Calculated properties

According to DFT (PBEsol), cubic rhenium trioxide (space group Pm-3m) (at 15 gigapascals) has an a-axis length of 3.703 Å, a density ρ of 7.657 g cm⁻³, a mean nearest-neighbour (NN) spacing of 1.852 Å, a shortest O–X distance (X in the first shell) of 1.852 Å, a longest O bond length in the first coordination shell of 1.852 Å and a ΔV/V0 of -5.044 %. Measurements on ReO3 (Pm-3m) at ambient pressure find a density of 7.43 g/cm³. Measurements on ReO3 (simple cubic, Pm-3m) at ambient pressure find a = 3.734 Å.

At the DFT (PBEsol) level, copper cobalt tin sulfide (Cu2CoSnS4) (space group Fmm2) (ε_[001] = +1%, uniaxial) shows an a-axis length of 7.510 Å, a length of lattice vector b of 7.538 Å, a c-axis lattice parameter of 10.59 Å, a density ρ of 4.796 g cm⁻³, a mean nearest-neighbour (NN) spacing of 2.257 Å and a shortest Co–X distance (X in the first shell) of 2.211 Å. As measured, unstrained Cu2CoSnS4 (tetragonal, I-42m) has a density of 4.56 g/cm³ (calculated from lattice parameters, X-ray).